SrRu2As2 (I4/mmm, #139), geometry optimized at the r²SCAN level / r2SCAN + Boltzmann transport with a constant relaxation time (remark: this method missed its lab check on Hall coefficients for a constant mean free path; the mean Hall coefficient's sign depends on the scattering that is assumed) / ordinary weak-field Hall coefficient at 295 K (negative if electron-like) (field along a) 4.67 ×10⁻¹⁰ m³/C / ordinary weak-field Hall coefficient at 295 K (negative if electron-like) (field along c) -10.0 ×10⁻¹⁰ m³/C / ordinary weak-field Hall coefficient at 295 K (negative if electron-like) (averaged over directions) -0.233 ×10⁻¹⁰ m³/C
H-passivated Ge(100)-(2×1), each dimer atom bonded to one H, reaction Ge-H* + WF6 → Ge-WF5* + HF (ligand exchange on a hydrogen-ended surface), lateral cell area of 1.28 nm² / rev-vdW-DF2//r2SCAN+rVV10 (remark: not checked against measurements) / activation barrier (from the adsorbed state) 1.58 eV / transition-state energy (relative to the separated reactants) 1.28 eV / reverse barrier (from the adsorbed products) 0.60 eV / overall barrier (largest rise from any state to a later one, desorption included) 1.58 eV
amorphous SiO2 with 4.1×10¹⁴ OH/cm², reaction C6H15OSi* + H* → C6H16OSi at a full inhibitor layer of butyl(dimethylamino)dimethylsilane (bound by SiMe2(nBu)(NMe2) + H* → SiC6H15* + C2H7N; 2.1 per nm²), slab cell with a surface area of 1.45 nm² / optB88-vdW//r2SCAN+rVV10 (remark: r2SCAN+rVV10 missed its lab check on layers' densities and losses; a higher saddle may lie on the way; an unconfirmed saddle; one patch of a glass that a learned potential made; the saddle covers only part of the step; the slab has a lower form) / activation barrier 1.91 eV
a free-standing (010) film of 6 cation layers cut from polar orthorhombic (Pca21) ZrO2, polar axis c, with 1 × (3 O replaced by 2 N) on each face per 27 Å² cell / r2SCAN+rVV10 (remark: not checked against measurements) / effective coordination number in cation layer 1 (counted from the surface, mean of both faces) 4.7 / effective coordination number in cation layer 2 (counted from the surface, mean of both faces) 6.5 / effective coordination number in cation layer 3 (counted from the surface, mean of both faces) 6.8
gas-phase electron-impact dissociative ionization e + SiFI → SiI⁺ + F + 2e / B2GP-PLYP-D3(BJ)//ωB97X-D3(BJ) (remark: not checked against measurements) / thermochemical threshold energy at 0 K 13.23 eV
bixbyite indium(III) oxide (Ia-3, #206), Hg_In defect, most stable geometry for each charge state / hybrid DFT (HSE06) (remark: the supercell may bias an open shell's anisotropy; not checked against measurements) / change in formation energy at a hydrostatic volume change of -1.5% (charge 0) 72 meV / change in formation energy at a hydrostatic volume change of +1.5% (charge 0) -72 meV / change in formation energy at -2% biaxial strain in the (001) plane in the most favourable orientation (charge 0) 68 meV / change in formation energy at +2% biaxial strain in the (001) plane in the most favourable orientation (charge 0) -138 meV / change in formation energy at -1% strain under uniaxial stress along [110] in the most favourable orientation (charge 0) -14 meV / change in formation energy at +1% strain under uniaxial stress along [110] in the most favourable orientation (charge 0) -41 meV
W single atom + V_S(top) in free-standing 1H-WS2 monolayer / rev-vdW-DF2 on r2SCAN+rVV10 geometries (remark: not checked against measurements; from below, a trap on the path costs more to leave; assumes that the spin changes freely) / barrier to pass through the sheet from where it lands (from above) 3.99 eV / barrier to pass through the sheet from where it lands (from below) 2.79 eV
the reaction MoNCl4* → MoNCl3* + Cl* on Mo/N-terminated β-Mo2N(001) / optB88-vdW//rev-vdW-DF2 (remark: the same calculation in rev-vdW-DF2 missed its lab check) / activation barrier from the adsorbed reactant 0.68 eV
amorphous InGaZnO4 generated with a cooling rate of 270 K/ps, O atom (bonded to 2 In and 1 Zn at 1.93 to 2.07 Å), non-defective cell, melt-quench realization 8 / HSE06 on r2SCAN geometries (remark: such values missed their lab check; a learned potential made the glass) / quadrupole coupling C_Q of ¹⁷O 4.66 MHz
SiCl adsorbed on Mo(110) precovered with 14.3 Si per nm², 1.12 nm² cell / rev-vdW-DF2 (remark: this method missed its lab check on clean surfaces; an adsorbed state may be short-lived) / change in adsorption energy from the clean surface (positive if weaker) 1.26 eV
hydrogenated amorphous silicon carbonitride (SiCN:H) with 39% H (modelled as Si36N22C28H54), reaction Si-CH3 + H2O → Si-OH + CH4 of one molecule with one Si-CH3 bond, at one 1.87 Å bond picked for a low transition state, with the attacked Si bonded to 2 N and 2 C, and the leaving C to 3 H and 1 Si at angles of 109°, 110° and 114° to the bond / r2SCAN on r2SCAN+rVV10 geometries (remark: the same calculation in r2SCAN+rVV10 missed its lab check on reaction energies; the glass is a bond-switching model) / reaction energy (from the free gas and the empty glass, with the by-product removed to the gas, negative if favourable) -1.56 eV
elementary step Al(N(CH3)2)Br2* → AlBr2* + N(CH3)2* over γ-TiAl(110) with Al termination / RPBE//rev-vdW-DF2 / activation barrier from the adsorbed reactant 0.79 eV / energy of the transition state relative to the gas-phase reactant -0.56 eV